Formula & Space group & Functional & Result \\
\hline
RuCoBiSrO₆ & Pc, #7 & r2SCAN+U & absolute local spin moment on Co including SOC 2.59 μ_B; absolute local spin moment on Ru including SOC 1.47 μ_B \\
Ni₂FeCr & P4/mmm, #123 & r2SCAN meta-GGA & chromium 3d density of states at the Fermi energy per eV per chromium atom 0.29; iron 3d density of states at the Fermi energy per eV per iron atom 0.89; nickel 3d density of states at the Fermi energy per eV per nickel atom 0.29 \\
Al₃IrZr₂ & R3̄m, #166 & r2SCAN meta-GGA & elastic constant C11 274 GPa; elastic constant C12 84.4 GPa; elastic constant C13 95.2 GPa; elastic constant C33 305 GPa; elastic constant C44 105 GPa; elastic constant C14 3.1 GPa \\
BiMnB₂O₆ & P1̄, #2 & r2SCAN+U & formation energy from the elements -2.20 eV/atom \\
Zn₃Pd₄Ti & I4/mmm, #139 & r2SCAN meta-GGA & ρλ product along the least favorable axis 45.7 ×10⁻¹⁶ Ω m² \\
Mn₃Rb₂Se₄ & Ibam, #72 & r2SCAN + spin-orbit coupling & MAE/V 0.21 MJ/m³; magnetic anisotropy energy (MAE) 0.11 meV per magnetic atom \\
Sc₆ZnSe₅ & C2/m, #12 & r2SCAN meta-GGA & average partial charge on zinc by Bader partitioning -1.99 e; average partial charge on scandium by Bader partitioning 1.58 e; average partial charge on selenium by Bader partitioning -1.50 e \\
Nb₈LiO₁₄ & Pbam, #55 & HSE06 hybrid DFT & computed bandgap 0.12 eV \\
AgIn & P-6m2 & r2SCAN meta-GGA & unscreened free-carrier plasma energy ħω_p 7.69 eV; lowest unscreened intraband plasma energy over electric-field directions 7.45 eV; lowest bulk plasmon energy 10.73 eV; negative of the ratio of the real to the imaginary part of the permittivity at 633 nm 1.3; solar absorptivity of the opaque material 19 %; visible light transmission (VLT) through a 10 nm film 19 % \\
Np₃PbRb₄O₁₂ & Im3̄m, #229 & r2SCAN+U & atomic volume 16.6 Å³ per atom \\
Ba2Cu4BiSb3 & P-4m2 & r2SCAN meta-GGA & density of states at the Fermi level with spin-orbit coupling 0.33 per eV per atom \\
C₆H₅N₂Cl & P1̄, #2 & r2SCAN+rVV10 & 2p orbital population per C atom (occupied states) 2.6; occupied C 2p band center relative to the valence band maximum -5.03 eV; 1s orbital population per H atom (occupied states) 0.6; occupied H 1s band center relative to the valence band maximum -6.17 eV; 2p orbital population per N atom (occupied states) 3.4; occupied N 2p band center relative to the valence band maximum -4.57 eV \\